Formula	System	Functional	Remark	Result
Ni-substituting Co at the [001] symmetric tilt Σ5 (310) grain boundary in CsCl-type NiAl	substituting on the most compressed Ni site, one solute atom per 0.78 nm²	r2SCAN	not checked against measurements	segregation energy from substitutional solution in the NiAl bulk (negative when the solute is bound) -0.02 eV
Al-site Cl at the commensurate NiAl(110)/TaN(0001) heterointerface, with TaN in the WC structure type and Ta-terminated	one solute atom per 1.51 nm², matched at 13:20 surface cells, rotated by 16.1°, TaN strained by 1.5% and -0.6%	PBEsol	not checked against measurements; an idealized interface, with no sites tried inside the TaN; the solute relaxes over 1 Å off that site	impurity segregation energy at the most favourable site with respect to a substitutional lattice site in bulk NiAl (negative = exothermic) -1.77 eV
Si-for-Al substitution at the coincidence-site-lattice interface of NiAl(110) with O-terminated α-quartz SiO2(0001)	substituting on the most open Al site, one solute atom per 1.74 nm², matched at 15:8 surface cells, rotated by 30°, SiO2 strained by 2.9% and 0.8%	r2SCAN	not checked against measurements; an idealized interface, with no sites tried inside the SiO2; the partner has distorted	segregation energy from substitutional solution in the NiAl bulk (negative when the solute is bound) -0.45 eV
Cl substituting for Ni at the metastable form of the coincidence interface of NiAl(110) with N-terminated wurtzite AlN(000-1)	one solute atom per 0.93 nm², matched at 8:11 surface cells, rotated by 12.4°, AlN strained by 3.7% and -2.7%	PBEsol	not checked against measurements; an idealized interface, with no sites tried inside the AlN; the clean interface may be only metastable; the solute relaxes over 1 Å off that site	impurity segregation energy at the most favourable site with respect to a substitutional lattice site in bulk NiAl (negative = exothermic) -3.03 eV
Cl_Ni at the NiAl(110)//Ru(0001) CSL interface	substituting for Ni 0.6 Å from the interface plane, one solute atom per 0.93 nm², matched at 8:15 surface cells, rotated by 30°, Ru strained by -0.2% and -2.2%	r2SCAN	not checked against measurements; an idealized interface, with no sites tried inside the Ru	segregation energy from substitutional solution in the NiAl bulk (negative when the solute is bound) -1.08 eV
Cl in place of Al at the NiAl(110) / 3C-SiC(111) (Si-terminated) coincidence interface	substituting for Al 0.6 Å from the interface plane, one solute atom per 1.16 nm², matched at 10:14 surface cells, rotated by 10.9°, SiC strained by 1.4% and -0.6%	r2SCAN	not checked against measurements; an idealized interface, with no sites tried inside the SiC; the solute relaxes over 1 Å off that site	segregation energy from substitutional solution in the NiAl bulk (negative when the solute is bound) -2.30 eV
Si substituting for Ni at the coincidence interface of NiAl(110) with bcc Ta(110)	one solute atom per 0.70 nm², matched at 2:3 surface cells, rotated by 0°, Ta strained by 0.1% and 0.1%	r2SCAN	not checked against measurements; an idealized interface, with no sites tried inside the Ta; a lower, rearranged form isn't counted; the solute relaxes over 1 Å off that site	impurity segregation energy at the most favourable site with respect to a substitutional lattice site in bulk NiAl (negative = exothermic) -1.21 eV